{"compound": "Ge/Zn0.4375Cd0.5625S on Ge(110)", "method": "HSE06 with spin–orbit coupling", "remark": "this method failed a lab check: barrier for electrons", "ΔEc (Zn₀.₄₃₇₅Cd₀.₅₆₂₅S relative to Ge) [eV]": -0.266}
{"compound": "In0.5Ga0.5As/In0.75Al0.25P on In0.25Al0.75As(001)", "method": "HSE06 with spin–orbit coupling", "ΔEc (In₀.₇₅Al₀.₂₅P relative to In₀.₅Ga₀.₅As) [eV]": 0.583, "ΔEv (In₀.₅Ga₀.₅As relative to In₀.₇₅Al₀.₂₅P) [eV]": 0.657, "theoretical Eg(In₀.₅Ga₀.₅As) [eV]": 0.727, "theoretical Eg(In₀.₇₅Al₀.₂₅P) [eV]": 1.97}
{"compound": "junction between In₀.₄₃₇₅Ga₀.₅₆₂₅As₀.₉₃₇₅Sb₀.₀₆₂₅ and Al₀.₆₈₇₅Ga₀.₃₁₂₅As₀.₅Sb₀.₅ (substrate: InP(001))", "method": "HSE06 with spin–orbit coupling", "ΔEc (Al₀.₆₈₇₅Ga₀.₃₁₂₅As₀.₅Sb₀.₅ relative to In₀.₄₃₇₅Ga₀.₅₆₂₅As₀.₉₃₇₅Sb₀.₀₆₂₅) [eV]": 1.03, "ΔEv (In₀.₄₃₇₅Ga₀.₅₆₂₅As₀.₉₃₇₅Sb₀.₀₆₂₅ relative to Al₀.₆₈₇₅Ga₀.₃₁₂₅As₀.₅Sb₀.₅) [eV]": -0.00855, "theoretical Eg(In₀.₄₃₇₅Ga₀.₅₆₂₅As₀.₉₃₇₅Sb₀.₀₆₂₅) [eV]": 0.539, "theoretical Eg(Al₀.₆₈₇₅Ga₀.₃₁₂₅As₀.₅Sb₀.₅) [eV]": 1.56}
{"compound": "junction between Si₁₋ₓGeₓ (x = 0.875) and GaP₁₋ₓSbₓ (x = 0.6875) (substrate: In₀.₂₅Ga₀.₇₅As(110))", "method": "HSE06 with spin–orbit coupling", "remark": "this method failed a lab check: barrier for electrons", "ΔEc (GaP₀.₃₁₂₅Sb₀.₆₈₇₅ relative to Si₀.₁₂₅Ge₀.₈₇₅) [eV]": 0.360}
{"compound": "junction between InₓGa₁₋ₓAs (x = 0.1875) and In₀.₁₈₇₅Ga₀.₈₁₂₅As₀.₈₇₅P₀.₁₂₅ (substrate: GaAs(001))", "method": "HSE06 with spin–orbit coupling", "ΔEc (In₀.₁₈₇₅Ga₀.₈₁₂₅As₀.₈₇₅P₀.₁₂₅ relative to In₀.₁₈₇₅Ga₀.₈₁₂₅As) [eV]": 0.0707, "ΔEv (In₀.₁₈₇₅Ga₀.₈₁₂₅As relative to In₀.₁₈₇₅Ga₀.₈₁₂₅As₀.₈₇₅P₀.₁₂₅) [eV]": 0.0593, "theoretical Eg(In₀.₁₈₇₅Ga₀.₈₁₂₅As) [eV]": 1.03, "theoretical Eg(In₀.₁₈₇₅Ga₀.₈₁₂₅As₀.₈₇₅P₀.₁₂₅) [eV]": 1.16}
{"compound": "junction between InAs and In₀.₄₃₇₅Al₀.₅₆₂₅As₀.₉₃₇₅Sb₀.₀₆₂₅ (substrate: InAs(001))", "method": "HSE06 with spin–orbit coupling", "ΔEc (In₀.₄₃₇₅Al₀.₅₆₂₅As₀.₉₃₇₅Sb₀.₀₆₂₅ relative to InAs) [eV]": 0.658, "ΔEv (InAs relative to In₀.₄₃₇₅Al₀.₅₆₂₅As₀.₉₃₇₅Sb₀.₀₆₂₅) [eV]": 0.0345, "theoretical Eg(InAs) [eV]": 0.300, "theoretical Eg(In₀.₄₃₇₅Al₀.₅₆₂₅As₀.₉₃₇₅Sb₀.₀₆₂₅) [eV]": 0.992}
{"compound": "Ge/Si0.59375Ge0.40625 on Si0.75Ge0.25(001)", "method": "HSE06 with spin–orbit coupling", "ΔEc (Si₀.₅₉₃₇₅Ge₀.₄₀₆₂₅ relative to Ge) [eV]": -0.253, "ΔEv (Ge relative to Si₀.₅₉₃₇₅Ge₀.₄₀₆₂₅) [eV]": 0.621, "theoretical Eg(Ge) [eV]": 0.583, "theoretical Eg(Si₀.₅₉₃₇₅Ge₀.₄₀₆₂₅) [eV]": 0.951}
{"compound": "junction between InAs₁₋ₓSbₓ (x = 0.0625) and In₀.₅Al₀.₅As₀.₈₇₅Sb₀.₁₂₅ (substrate: InAs(001))", "method": "HSE06 with spin–orbit coupling", "ΔEc (In₀.₅Al₀.₅As₀.₈₇₅Sb₀.₁₂₅ relative to InAs₀.₉₃₇₅Sb₀.₀₆₂₅) [eV]": 0.597, "ΔEv (InAs₀.₉₃₇₅Sb₀.₀₆₂₅ relative to In₀.₅Al₀.₅As₀.₈₇₅Sb₀.₁₂₅) [eV]": 0.104, "theoretical Eg(InAs₀.₉₃₇₅Sb₀.₀₆₂₅) [eV]": 0.212, "theoretical Eg(In₀.₅Al₀.₅As₀.₈₇₅Sb₀.₁₂₅) [eV]": 0.913}
{"compound": "junction between InₓGa₁₋ₓAs (x = 0.6875) and In₀.₂₅Al₀.₇₅As₀.₈₇₅Sb₀.₁₂₅ (substrate: In₀.₆₂₅Al₀.₃₇₅As(001))", "method": "HSE06 with spin–orbit coupling", "ΔEc (In₀.₂₅Al₀.₇₅As₀.₈₇₅Sb₀.₁₂₅ relative to In₀.₆₈₇₅Ga₀.₃₁₂₅As) [eV]": 0.938, "ΔEv (In₀.₆₈₇₅Ga₀.₃₁₂₅As relative to In₀.₂₅Al₀.₇₅As₀.₈₇₅Sb₀.₁₂₅) [eV]": 0.179, "theoretical Eg(In₀.₆₈₇₅Ga₀.₃₁₂₅As) [eV]": 0.464, "theoretical Eg(In₀.₂₅Al₀.₇₅As₀.₈₇₅Sb₀.₁₂₅) [eV]": 1.58}
{"compound": "junction between InₓAl₁₋ₓAs (x = 0.8125) and Al₀.₆₂₅Ga₀.₃₇₅As₀.₁₈₇₅Sb₀.₈₁₂₅ (substrate: In₀.₈₇₅Al₀.₁₂₅As(001))", "method": "HSE06 with spin–orbit coupling", "ΔEc (Al₀.₆₂₅Ga₀.₃₇₅As₀.₁₈₇₅Sb₀.₈₁₂₅ relative to In₀.₈₁₂₅Al₀.₁₈₇₅As) [eV]": 1.11, "ΔEv (In₀.₈₁₂₅Al₀.₁₈₇₅As relative to Al₀.₆₂₅Ga₀.₃₇₅As₀.₁₈₇₅Sb₀.₈₁₂₅) [eV]": -0.401, "theoretical Eg(In₀.₈₁₂₅Al₀.₁₈₇₅As) [eV]": 0.676, "theoretical Eg(Al₀.₆₂₅Ga₀.₃₇₅As₀.₁₈₇₅Sb₀.₈₁₂₅) [eV]": 1.39}
{"compound": "junction between CdSe and ZnS₁₋ₓTeₓ (x = 0.75) (substrate: ZnTe(001))", "method": "HSE06 with spin–orbit coupling", "ΔEc (ZnS₀.₂₅Te₀.₇₅ relative to CdSe) [eV]": 0.966, "ΔEv (CdSe relative to ZnS₀.₂₅Te₀.₇₅) [eV]": -0.699, "theoretical Eg(CdSe) [eV]": 1.38, "theoretical Eg(ZnS₀.₂₅Te₀.₇₅) [eV]": 1.65}
{"compound": "junction between InₓGa₁₋ₓAs (x = 0.9375) and AlAs₁₋ₓSbₓ (x = 0.625) (substrate: In₀.₇₅Al₀.₂₅As(001))", "method": "HSE06 with spin–orbit coupling", "ΔEc (AlAs₀.₃₇₅Sb₀.₆₂₅ relative to In₀.₉₃₇₅Ga₀.₀₆₂₅As) [eV]": 1.14, "ΔEv (In₀.₉₃₇₅Ga₀.₀₆₂₅As relative to AlAs₀.₃₇₅Sb₀.₆₂₅) [eV]": 0.00951, "theoretical Eg(In₀.₉₃₇₅Ga₀.₀₆₂₅As) [eV]": 0.333, "theoretical Eg(AlAs₀.₃₇₅Sb₀.₆₂₅) [eV]": 1.48}
{"compound": "junction between KNbO₃ and AgNbO₃ (substrate: BaHf₀.₂₅Ti₀.₇₅O₃(001))", "method": "a dielectric-dependent hybrid with spin–orbit coupling", "remark": "this method failed a lab check: barrier for electrons", "ΔEc (AgNbO₃ relative to KNbO₃) [eV]": 0.000839}
{"compound": "In0.9375Ga0.0625As/AlAs0.5625Sb0.4375 on InAs(001)", "method": "HSE06 with spin–orbit coupling", "ΔEc (AlAs₀.₅₆₂₅Sb₀.₄₃₇₅ relative to In₀.₉₃₇₅Ga₀.₀₆₂₅As) [eV]": 1.01, "ΔEv (In₀.₉₃₇₅Ga₀.₀₆₂₅As relative to AlAs₀.₅₆₂₅Sb₀.₄₃₇₅) [eV]": -0.000644, "theoretical Eg(In₀.₉₃₇₅Ga₀.₀₆₂₅As) [eV]": 0.277, "theoretical Eg(AlAs₀.₅₆₂₅Sb₀.₄₃₇₅) [eV]": 1.29}
{"compound": "junction between InₓGa₁₋ₓAs (x = 0.125) and Al₀.₅₆₂₅Ga₀.₄₃₇₅As₀.₉₃₇₅Sb₀.₀₆₂₅ (substrate: In₀.₁₂₅Ga₀.₈₇₅As(001))", "method": "HSE06 with spin–orbit coupling", "ΔEc (Al₀.₅₆₂₅Ga₀.₄₃₇₅As₀.₉₃₇₅Sb₀.₀₆₂₅ relative to In₀.₁₂₅Ga₀.₈₇₅As) [eV]": 0.565, "ΔEv (In₀.₁₂₅Ga₀.₈₇₅As relative to Al₀.₅₆₂₅Ga₀.₄₃₇₅As₀.₉₃₇₅Sb₀.₀₆₂₅) [eV]": 0.214, "theoretical Eg(In₀.₁₂₅Ga₀.₈₇₅As) [eV]": 1.05, "theoretical Eg(Al₀.₅₆₂₅Ga₀.₄₃₇₅As₀.₉₃₇₅Sb₀.₀₆₂₅) [eV]": 1.83}
{"compound": "junction between GaAs₁₋ₓSbₓ (x = 0.9375) and AlAs (substrate: In₀.₄₇₅Al₀.₅₂₅As(001))", "method": "HSE06 with spin–orbit coupling", "ΔEc (AlAs relative to GaAs₀.₀₆₂₅Sb₀.₉₃₇₅) [eV]": -0.282, "ΔEv (GaAs₀.₀₆₂₅Sb₀.₉₃₇₅ relative to AlAs) [eV]": 1.28, "theoretical Eg(GaAs₀.₀₆₂₅Sb₀.₉₃₇₅) [eV]": 0.668, "theoretical Eg(AlAs) [eV]": 1.67}